Computed values

According to LAK on r²SCAN geometries, an O atom (bonded to 3 In; to 4 In without the defect; 2.51 Å from the defect) at an O vacancy holding one H (charge -1; as H on metal; the missing O was bonded to 2 In and 1 Ga; nearest metals Ga at 1.8 Å, In at 2.0 Å, In at 2.4 Å, In at 3.4 Å and In at 3.5 Å) in amorphous In-Ga-O with In:Ga = 2:1 (remark: such values missed their lab check; a learned potential made the glass; it may ionize in a larger cell; metals trap two of the electrons, and in HSE06 such forms are almost never as stable as charge +1; includes a lasting rearrangement of the glass) has a quadrupole coupling C_Q of ¹⁷O of 4.71 MHz.